amorphous InGaZnO4 of low density (4.75 g/cm³), O atom (bonded to 1 In, 1 Ga and 1 Zn at 1.78 to 2.13 Å), defect-free, quenched sample 6
functional: HSE06 on r²SCAN geometries
remark: such values missed their lab check; a learned potential made the glass
nuclear quadrupole coupling constant C_Q of ¹⁷O: 5.38 MHz

bare TiN(100), reaction HfCp2Me2 → Hf(C5H5)2Me* + Me* (HfCp2Me2 = bis(cyclopentadienyl)dimethylhafnium), 1.16 nm² cell, gas at 10 Pa
functional: transition-state theory on rev-vdW-DF2//r²SCAN+rVV10
remark: this method missed its lab check on sticking probabilities; the product can fall back, so it assumes a further step that takes 1 s
log10(net TOF / s⁻¹) at 150 °C, without competing reactions: -13.8
log10(net TOF / s⁻¹) at 250 °C, without competing reactions: -13.7
log10(net TOF / s⁻¹) at 350 °C, without competing reactions: -13.6
log10(net TOF / s⁻¹) at 450 °C, without competing reactions: -13.5

the gas-phase reaction GaMe3 + H2S → GaMe2(SH) + CH4
functional: r²SCAN-D4//PBE0-D3(BJ)
remark: not checked against measurements; the barrier from the reactants' complex may be much higher
one-step barrier height in enthalpy at 298 K with respect to the free reactants: 23.0 kJ/mol

the reaction cyclo[CH(SiH)CHCHCHCH]* → cyclo[CH(Si)CHCHCHCH]* + H* on Si-terminated C49-TiSi2(021) (axes a < c < b)
functional: RPBE//rev-vdW-DF2
forward barrier E_a,fwd, referenced to the adsorbed reactant: 0.41 eV